Calculated properties

At the binary-encounter-Bethe (BEB) theory on Hartree-Fock orbitals with an ωB97M-V threshold level, gaseous SeCl(NEt2) (name: chloro(diethylamido)selenium) (remark: this method missed its lab check) shows a maximum total electron-impact ionization cross section of 19.6 Å². According to binary-encounter-Bethe (BEB) theory on G0W0 levels//ωB97X-D3(BJ), gaseous SbCl2(SMe) (name: dichloro(methanethiolato)antimony) (remark: this method missed its lab check) has a maximum total electron-impact ionization cross section of 18.5 Å². At the binary-encounter-Bethe (BEB) theory on G0W0 levels//ωB97X-D3(BJ) level, gaseous Al(OSiH3) (name: (siloxo)aluminium) (remark: this method missed its lab check) shows a maximum total electron-impact ionization cross section of 9.22 Å². According to binary-encounter-Bethe (BEB) theory on G0W0 levels//ωB97X-D3(BJ), gaseous ClO2F (name: fluorodioxochlorine) (remark: this method missed its lab check) has a maximum total electron-impact ionization cross section of 6.70 Å². According to binary-encounter-Bethe (BEB) theory on Hartree-Fock orbitals with an ωB97M-V threshold, gaseous InMe(AsH3) (name: (arsine)(methyl)indium) (remark: this method missed its lab check) has a maximum total electron-impact ionization cross section of 13.1 Å². According to binary-encounter-Bethe (BEB) theory on Hartree-Fock orbitals with an ωB97M-V threshold, gaseous CClBr (name: bromochloromethylene) (remark: this method missed its lab check) has a maximum total electron-impact ionization cross section of 8.67 Å². According to binary-encounter-Bethe (BEB) theory on G0W0 levels//ωB97X-D3(BJ), gaseous AlCl3(SMe2) (name: trichloro(dimethyl sulfide)aluminium) (remark: this method missed its lab check) has a maximum total electron-impact ionization cross section of 22.6 Å². At the binary-encounter-Bethe (BEB) theory on G0W0 levels//ωB97X-D3(BJ) level, gaseous Rh(acac)(C2H4) (name: (acetylacetonato)(ethylene)rhodium) (remark: not checked against measurements) shows a maximum total electron-impact ionization cross section of 30.1 Å² and an incident electron energy at maximum ionization cross section of 76 eV. At the binary-encounter-Bethe (BEB) theory on Hartree-Fock orbitals with an ωB97M-V threshold level, gaseous SO(OH) (name: hydroxooxosulfur) (remark: this method missed its lab check) shows a maximum total electron-impact ionization cross section of 5.79 Å². According to binary-encounter-Bethe (BEB) theory on G0W0 levels//ωB97X-D3(BJ), gaseous SiCl3(NSi2H6) (name: trichloro(disilylamino)silane) (remark: this method missed its lab check) has a maximum total electron-impact ionization cross section of 22.9 Å². At the binary-encounter-Bethe (BEB) theory on G0W0 levels//ωB97X-D3(BJ) level, gaseous YH(NHMe)2 (name: hydridobis(methylamido)yttrium) (remark: not checked against measurements) shows a maximum total electron-impact ionization cross section of 17.7 Å² and an incident electron energy at maximum ionization cross section of 69 eV. At the binary-encounter-Bethe (BEB) theory on G0W0 levels//ωB97X-D3(BJ) level, gaseous In(vinyl)2 (name: divinylindium) (remark: this method missed its lab check) shows a maximum total electron-impact ionization cross section of 15.6 Å².